InSb (space group F-43m, No. 216), in shear on (111) along [1-10], other stresses relaxed by DFT (r2SCAN) (remark: not checked against measurements) -> engineering shear strain at peak shear stress 28 %
NaCl (space group Fm-3m, No. 225), in shear on (001) along [110], other stresses relaxed by DFT (PBEsol) (remark: not checked against measurements) -> engineering shear strain at peak shear stress 31.5 %
MoS2 (space group P63/mmc, No. 194), 2H polytype, in shear on (0001) along [2-1-10], other stresses relaxed by rev-vdW-DF2 (remark: not checked against measurements) -> engineering shear strain at peak shear stress 7.0 %
GaSb (space group F-43m, No. 216), in shear on (001) along [110], other stresses relaxed by DFT (PBEsol) (remark: not checked against measurements) -> engineering shear strain at peak shear stress 24.5 %
Sn (space group I41/amd), white-tin-type structure, in shear on (010) along [001], other stresses relaxed by DFT (r2SCAN) (remark: not checked against measurements; so low a stress is rough, and there may be a later peak; the functionals may not fail in the same way) -> engineering shear strain at peak shear stress 7.0 %
InAs (space group F-43m), in shear on (111) along [-1-12], other stresses relaxed by RPBE (remark: not checked against measurements) -> engineering shear strain at peak shear stress 31.5 %
TiO2 (space group P42/mnm, No. 136), rutile-type structure, in shear on (010) along [001], other stresses relaxed by RPBE (remark: not checked against measurements; in r2SCAN an instability sets in before the peak) -> engineering shear strain at peak shear stress 31.5 %
V2AlC (space group P63/mmc), MAX-phase structure, in shear on (0001) along [2-1-10], other stresses relaxed by RPBE (remark: not checked against measurements) -> engineering shear strain at peak shear stress 14 %
NbSi2 (space group P6222), C40 structure, in shear on (0001) along [01-10], other stresses relaxed by DFT (r2SCAN) (remark: not checked against measurements) -> engineering shear strain at peak shear stress 21 %